First-principles data

- orthorhombic Zr2TaNbGe2 (Immm, No. 71): DFT-r2SCAN ω_p (E ∥ a) 4.7 eV, plasma frequency along the b axis 4.7 eV, plasma frequency ω_p along c 3.5 eV
- tetragonal Y4Co3Ga16 (P4/mmm, No. 123): DFT-r2SCAN ħΩ_p 2.7 eV, root-mean-square Fermi velocity 0.57 ×10⁶ m/s, Allen–Dynes logarithmically averaged phonon energy 17 meV, λ-weighted rms phonon frequency √⟨ω²⟩ 19 meV, λ⟨(ħω)²⟩ 61 meV², phonon energy ħω where cumulative λ(ω) reaches λ/2 17 meV
- tetragonal ordered W0.75Mo0.25 (P4/mmm, No. 123): DFT-r2SCAN ħΩ_p 7.5 eV, root-mean-square Fermi velocity 0.90 ×10⁶ m/s, Fermi-level density of states g(E_F) summed over spin 0.42 per eV per atom, electron-phonon interaction constant λ_el-ph 0.30, electron–phonon transport coupling constant λ_tr 0.29, median phonon energy weighted by α_tr²F(ω)/ω 21 meV
- hP12-WB2 (P6_3/mmc, No. 194): DFT-r2SCAN ω_p (E ∥ a) 5.2 eV, plasma frequency ω_p along c 6.7 eV
- tetragonal Nb2Ge (I4/mcm, No. 140): DFT-r2SCAN ω_p (E ∥ a) 3.0 eV, plasma frequency ω_p along c 3.9 eV
- trigonal Co2Al2Si (P-3m1, No. 164): DFT-r2SCAN ħΩ_p 5.0 eV, root-mean-square Fermi velocity 0.46 ×10⁶ m/s, Fermi-level density of states g(E_F) summed over spin 0.58 per eV per atom, electron-phonon interaction constant λ_el-ph 0.24, electron–phonon transport coupling constant λ_tr 0.28, median phonon energy weighted by α_tr²F(ω)/ω 27 meV
- orthorhombic LaNi2In (Pmma, No. 51): DFT-r2SCAN ω_p (E ∥ a) 3.7 eV, plasma frequency along the b axis 3.8 eV, plasma frequency ω_p along c 3.3 eV
- orthorhombic TiCuGe (Pnma, No. 62): DFT-r2SCAN ħΩ_p 2.5 eV, root-mean-square Fermi velocity 0.24 ×10⁶ m/s, Fermi-level density of states g(E_F) summed over spin 0.59 per eV per atom, electron-phonon interaction constant λ_el-ph 0.31, electron–phonon transport coupling constant λ_tr 0.32, median phonon energy weighted by α_tr²F(ω)/ω 21 meV
- trigonal Rh3Zn2Sn (P-3m1, No. 164): PBEsol + SOC ħΩ_p 4.5 eV, root-mean-square Fermi velocity 0.64 ×10⁶ m/s, Allen–Dynes logarithmically averaged phonon energy 15 meV, λ-weighted rms phonon frequency √⟨ω²⟩ 19 meV, λ⟨(ħω)²⟩ 24 meV², phonon energy ħω where cumulative λ(ω) reaches λ/2 16 meV
- hexagonal PrPdCd (P-62m, No. 189): DFT-r2SCAN ħΩ_p 3.4 eV, root-mean-square Fermi velocity 0.39 ×10⁶ m/s, Fermi-level density of states g(E_F) summed over spin 0.69 per eV per atom, electron-phonon interaction constant λ_el-ph 0.51, electron–phonon transport coupling constant λ_tr 0.50, median phonon energy weighted by α_tr²F(ω)/ω 10 meV
- tetragonal Y2Mg2Ru (I4/mmm, No. 139): DFT-r2SCAN ħΩ_p 4.5 eV, root-mean-square Fermi velocity 0.64 ×10⁶ m/s, Fermi-level density of states g(E_F) summed over spin 0.46 per eV per atom, electron-phonon interaction constant λ_el-ph 0.22, electron–phonon transport coupling constant λ_tr 0.21, median phonon energy weighted by α_tr²F(ω)/ω 17 meV
- hexagonal Sr2NiCuSb2 (P-6m2, No. 187): PBEsol + SOC ħΩ_p 3.1 eV, root-mean-square Fermi velocity 0.46 ×10⁶ m/s, Fermi-level density of states g(E_F) summed over spin 0.45 per eV per atom, electron-phonon interaction constant λ_el-ph 0.20, electron–phonon transport coupling constant λ_tr 0.21, median phonon energy weighted by α_tr²F(ω)/ω 12 meV
- rhombohedral MgRh4Ga3 (R-3m, No. 166): DFT-r2SCAN ω_p (E ∥ a) 4.7 eV, plasma frequency ω_p along c 4.5 eV
- tetragonal NbW6Mo (P4/mmm, No. 123): DFT-r2SCAN ω_p (E ∥ a) 6.5 eV, plasma frequency ω_p along c 6.4 eV
- tetragonal Pd4Au3In (I4/mmm, No. 139): DFT-r2SCAN ω_p (E ∥ a) 4.4 eV, plasma frequency ω_p along c 4.7 eV
- orthorhombic ordered TiGa0.75Al0.25 (Pmmm, No. 47): DFT-r2SCAN ω_p (E ∥ a) 5.2 eV, plasma frequency along the b axis 4.3 eV, plasma frequency ω_p along c 5.0 eV